{"formula": "bare monoclinic HfO2(001)", "case": "surface Hf atom (bonded to 5 O, and to 3 F of the adsorbate; 1.1 Å below the adsorbate-free surface's top heavy atom) beside intact adsorbed WF6, coverage 0.95 per nm²", "xc": "r2SCAN ΔSCF on r2SCAN+rVV10 geometries", "remark": "its lab check passed, but had no case like this; the surface is metastable, as it has a lower form; at best metastable, as a reacted form is lower; a bond of the surface opens; less sure for a transition metal in a compound", "core-level Hf 4f7/2 binding-energy shift (relative to the substrate's own line) [eV]": 0.60, "initial-state part of the Hf 4f7/2 shift (relative to the substrate's own line) [eV]": 0.41, "final-state (screening) part of the Hf 4f7/2 shift (relative to the substrate's own line) [eV]": 0.19}